Calculations on the ligand transfer F* + AlCl(CH3)2 → Cl* + AlF(CH3)2, which hands Cl to a top Si atom (originally bonded to 3 O and 1 F) on α-cristobalite SiO2(101) with 4.9 F per nm² (1.63 nm² cell) with r2SCAN+rVV10 (remark: the saddle covers only part of the step) yield a Cl-Si separation at the saddle point (bond formed in the reaction) of 2.44 Å, an Al-F separation at the saddle point (bond formed in the reaction) of 1.88 Å, an aluminum-chlorine distance in the transition-state geometry, for the bond that breaks of 2.28 Å, a fluorine-silicon distance in the transition-state geometry, for the bond that breaks of 1.76 Å and a lower limit of the imaginary vibrational frequency at the transition state of 44 cm-1.